Computed values

Within DFT-r2SCAN, a substitutional Bi impurity at the Zr site (Bi_{Zr}) in monoclinic zirconia (P21/c, monoclinic) (charge -1, atom: Zr with 7 O at 2.00 to 2.27 Å, 4.0 Å from the defect) is found to have a QTAIM atomic charge of Zr in the ground state of 2.64 e and a Zr Bader charge variation ΔQ with respect to the perfect lattice of -0.02 e.